First-principles data

GGA-PBE predicts that BaZrAl$_{4}$SiGe$_{3}$ [Pm, No. 6] has an energy of mixing from BaZrAl4Ge4 and BaZrAl4Si4 in the P2/m structure of 3.934 meV/atom.